Simulation summary

PtO2 [P63mc], sheet, 3 layers by LDA (remark: doubtful) → electron affinity 5.93 eV
(100) ordered MgSn0.5Si0.5N2 surface [I-4, no. 82], film thickness 7.1 Å by PBEsol → surface energy per unit area 2.98 J m-2
(001) Cd2P3I surface [C2/c, no. 15], film thickness 7.4 Å by SCAN → ionization potential 4.90 eV
In2AsSb [P3m1], neutral Sb interstitial, 36-atom cell by LDA (remark: doubtful) → total spin magnetic moment of the cell 0.000 μB, highest spin moment of any atom 0.000 μB
Ag3In2 [R-3m, no. 166] by PBE → near-Fermi-level density of states (DOS, window half-width ≈ 0.4 eV) 0.295 states/eV per atom
MoPt2Si3 [Pmc21, no. 26], neutral point defect V_Pt (5-fold site), 24-atom supercell by PBEsol → average nearest-neighbor outward relaxation at the defect site -0.097 Å, maximum atomic displacement in the host lattice 0.198 Å
Ge2SeTe [Cm], (010) surface, 10.1 Å film by HSE06@PBE → calculated bandgap energy 1.17 eV
LuRu2Si2 [I4/mmm, no. 139], point defect Ge_Si, on 1 of 10 sublattice sites by PET-OMat-S (machine-learned potential) → ΔE_sub 0.71 eV
(100) KC surface [Immm, no. 71], film thickness 7.0 Å by HSE03 → ionization potential 4.56 eV
(100) InBi surface [P4/nmm, no. 129], film thickness 7.4 Å by PBE → mean nearest-neighbour distance 3.252 Å, slab thickness between the outermost nuclei 4.948 Å, shortest nearest-neighbor distance 3.189 Å
HfZrTiSe6 [R3, no. 146], ultrathin sheet, 2-layer by rev-vdW-DF2 → electron affinity 5.49 eV
(100) PdNiGeSi surface [Pmn21, no. 31], film thickness 5.2 Å by rSCAN → near-Fermi-level density of states (DOS, window half-width ≈ 0.2 eV) 0.417 states/eV per atom
TaAsBr [R3m, no. 160], ultrathin sheet, 3-layer by PBE+D3(BJ) → near-Fermi-level density of states (DOS, window half-width ≈ 0.2 eV) 0.988 states/eV per atom
Hg2GeO4 [Fddd], sheet, 1 layer by PET-OMAD-S+D3(BJ) (machine-learned potential) (remark: doubtful: it relaxed to a cell whose proportions differ from the given one's by over 8%) → energy of cleavage 1.13 J m-2
Ba3CdGe4Si [Cm, no. 8] by r2SCAN (remark: doubtful: it includes the strain energy of another functional's geometry) → ΔHf -0.47 eV/atom
(010) ordered In0.5Ga0.25Al0.25As surface [Cm, no. 8], film thickness 6.2 Å by HSE06@PBE → calculated bandgap energy 0.89 eV
(100) Be2Cd3S4Te surface [I-4m2, no. 119], film thickness 3.9 Å by PBEsol → electron affinity 3.14 eV
LiIn [Pm-3m, no. 221] by PBEsol → ΔHf -0.31 eV/atom
ordered Sn0.25Si0.5Ge0.25 [Fmm2, no. 42] by GFN1-xTB (tight binding) → average volume per atom 25.9 Å³ per atom
In2GaSb3 [Imm2] by AM05 (remark: doubtful: it includes the strain energy of another functional's geometry) → ΔHf -0.12 eV/atom
(11-20) Pb2SnSe3 surface [P-3m1, no. 164], film thickness 6.4 Å by revTPSS (remark: doubtful: it includes the strain energy of another functional's geometry) → surface energy per unit area 0.53 J m-2
γ-Y2Si2O7 by MACE-MPA-0+D3(BJ) (machine-learned potential) → ΔHf -3.46 eV/atom
ordered Sc0.5Al0.5N [Cm, no. 8] by r2SCAN → average volume per atom 9.9 Å³ per atom
GaAlO3 [R32], Pb substituting for Ga, 1 in 8 by vdW-DF-C09 → total spin magnetic moment of the cell 0.926 μB, highest spin moment of any atom 0.247 μB